Calculations on solid Pb(C14H23)2 (C14H23 has SMILES CC(C)c1cc(C(C)C)c(C(C)C)[cH-]1) (molecular crystal, space group P-1, Z = 1 in the primitive cell) with rev-vdW-DF2 yield a mean Pb-C bond length of 2.782 Å, a shortest intermolecular H-H contact of 2.20 Å, a shortest intermolecular C-H contact of 2.79 Å and a shortest intermolecular C-C contact of 3.63 Å.